Simulation summary

We ran DFT (r2SCAN) on InScB2N4 in P3m1, no. 156 and found that its directional harmonic mean hole mass ⟨1/mh*⟩⁻¹ is 0.674 m_0 and its median of the energy distribution of optical transitions is 6.768 eV.
When LiCdBN2 in I-4m2 (on the lattice of LiMgBN2) is calculated with r²SCAN+rVV10, the directional harmonic mean hole mass ⟨1/mh*⟩⁻¹ is 0.831 m_0.
We ran rVV10 on C12H16CdN2S8 in C2/m (+0.8% biaxial strain in the (010) plane) (remark: doubtful) and found that its directional harmonic mean hole mass ⟨1/mh*⟩⁻¹ is 2.375 m_0.
When stillwellite-type calcium borophosphate is calculated with TASK, the directional harmonic mean hole mass ⟨1/mh*⟩⁻¹ is 1.365 m_0.
When BaSr2CaZr2Ti2O12 in R3m, no. 160 is calculated with DFT (r2SCAN), the directional harmonic mean hole mass ⟨1/mh*⟩⁻¹ is 1.396 m_0.
When Li2MgSiS4 in I-4 (+1% biaxial strain in the (001) plane) is calculated with hybrid DFT (HSE06) (remark: doubtful), the directional harmonic mean hole mass ⟨1/mh*⟩⁻¹ is 1.254 m_0.
When SnPtS4 in P3m1, no. 156 ((0001)-plane biaxial strain: -3%) is calculated with DFT-LDA, the directional harmonic mean hole mass ⟨1/mh*⟩⁻¹ is 1.457 m_0.
When Ba4SnGe3O12 in P1, no. 1 (+2% (001) biaxial strain, out-of-plane dimension fixed) is calculated with DFT (PBEsol), the directional harmonic mean hole mass ⟨1/mh*⟩⁻¹ is 3.053 m_0 and the average in-plane normal stress (+ tensile, − compressive) is 2.498 GPa.
We ran SOGGA11 on Lu2InGa2N5 in I4mm, no. 107 and found that its directional harmonic mean hole mass ⟨1/mh*⟩⁻¹ is 0.388 m_0 and its median of the energy distribution of optical transitions is 5.408 eV.
When LiC2N3 in Cmcm, no. 63 is calculated with DFT (r2SCAN) (remark: doubtful), the directional harmonic mean hole mass ⟨1/mh*⟩⁻¹ is 2.485 m_0.
We ran DFT (r2SCAN) on Ca2NbN3 in C2/c (-2% biaxial strain in the (010) plane) and found that its directional harmonic mean hole mass ⟨1/mh*⟩⁻¹ is 1.715 m_0, its E_strained − E_unstrained is 7.086 meV/atom and its average in-plane normal stress (+ tensile, − compressive) is -3.404 GPa.
We ran DFT (PBEsol) on Ba2GeSe4 in P21/m, no. 11 and found that its directional harmonic mean hole mass ⟨1/mh*⟩⁻¹ is 0.362 m_0.
We ran DFT (PBEsol) on Nb2Co2SiGe in P-4m2, no. 115 (+1.2% [001] uniaxial strain) and found that its directional harmonic mean hole mass ⟨1/mh*⟩⁻¹ is 0.559 m_0, its E_strained − E_unstrained is 1.811 meV/atom and its uniaxial normal stress (compression negative) is 3.297 GPa.
When MgAs2O6 in P-31m, no. 162 is calculated with DFT (r2SCAN) (remark: doubtful), the directional harmonic mean hole mass ⟨1/mh*⟩⁻¹ is 3.059 m_0.
When Zn3SSeTe in Imm2, no. 44 (-3% [010] uniaxial strain) is calculated with DFT (PBEsol), the directional harmonic mean hole mass ⟨1/mh*⟩⁻¹ is 0.223 m_0, the E_strained − E_unstrained is 5.549 meV/atom and the uniaxial normal stress (compression negative) is -2.530 GPa.
When Cs2AuBi in Cmcm, no. 63 (+3% (100) biaxial strain, out-of-plane dimension fixed) is calculated with GAM (remark: doubtful), the directional harmonic mean hole mass ⟨1/mh*⟩⁻¹ is 1.201 m_0.
When HfSiC2 in P3m1, no. 156 is calculated with DFT (PBEsol), the directional harmonic mean hole mass ⟨1/mh*⟩⁻¹ is 0.846 m_0.
We ran DFT (PBEsol) on stannite CZSiS and found that its directional harmonic mean hole mass ⟨1/mh*⟩⁻¹ is 0.486 m_0 and its median of the energy distribution of optical transitions is 5.213 eV.
When K2HgSiSSe3 in Cm, no. 8 is calculated with DFT (PBEsol) (remark: doubtful), the directional harmonic mean hole mass ⟨1/mh*⟩⁻¹ is 1.005 m_0.
When C2H5N3O3 in Cc, no. 9 (at a pressure of 2 GPa) is calculated with HSE06+D3(BJ) (remark: doubtful), the directional harmonic mean hole mass ⟨1/mh*⟩⁻¹ is 3.458 m_0.
We ran r²SCAN+rVV10 on bismuthinite (Bi2S3) in Pnma (+3% biaxial strain in the (100) plane, other dimensions held) and found that its directional harmonic mean hole mass ⟨1/mh*⟩⁻¹ is 2.010 m_0.
Experimentally, unstrained ZnS (phase not stated) has a hole mass of 0.57 m_e (weighted average). We ran N12 on 8H-ZnS in P63mc (-2.4% biaxial strain in the (11-20) plane) and found that its directional harmonic mean hole mass ⟨1/mh*⟩⁻¹ is 0.464 m_0.
When HgZn3SSe3 in Cm, no. 8 ((001)-plane biaxial strain: +1.2%) is calculated with DFT (r2SCAN), the directional harmonic mean hole mass ⟨1/mh*⟩⁻¹ is 0.261 m_0, the E_strained − E_unstrained is 1.653 meV/atom and the average in-plane normal stress (+ tensile, − compressive) is 1.042 GPa.
We ran DFT (PBEsol) on PbHg3Te4 in R3m, no. 160 and found that its directional harmonic mean hole mass ⟨1/mh*⟩⁻¹ is 0.462 m_0.
When AlNF in C2/m, no. 12 is calculated with optB86b-vdW, the directional harmonic mean hole mass ⟨1/mh*⟩⁻¹ is 0.406 m_0.
We ran DFT-LDA on potassium cyanide in R3m, no. 160 (at a pressure of 20 GPa) and found that its directional harmonic mean hole mass ⟨1/mh*⟩⁻¹ is 2.362 m_0.
When C2N2O6S2 in C2/c, no. 15 (at a pressure of 4.5 GPa) is calculated with HSE06+D3(BJ) (remark: doubtful), the directional harmonic mean hole mass ⟨1/mh*⟩⁻¹ is 5.544 m_0.
We ran DFT-LDA on FeNb2S6 in Cm, no. 8 (remark: doubtful) and found that its directional harmonic mean hole mass ⟨1/mh*⟩⁻¹ is 2.113 m_0.
When C16H4Cl4N4 in P-1, no. 2 (at a pressure of 6 GPa) is calculated with rVV10 (remark: doubtful), the directional harmonic mean hole mass ⟨1/mh*⟩⁻¹ is 1.927 m_0.
We ran r²SCAN+D3(BJ) on potassium tetratitanate in C2/m, no. 12 (at a pressure of 12 GPa) (remark: doubtful) and found that its directional harmonic mean hole mass ⟨1/mh*⟩⁻¹ is 5.032 m_0.
When BeCd5Se6 in P3m1 is calculated with DFT (r2SCAN), the directional harmonic mean hole mass ⟨1/mh*⟩⁻¹ is 0.333 m_0.
We ran HISS on C4H4N8 in P21/c, no. 14 (at a pressure of 4 GPa) (remark: doubtful) and found that its directional harmonic mean hole mass ⟨1/mh*⟩⁻¹ is 2.291 m_0.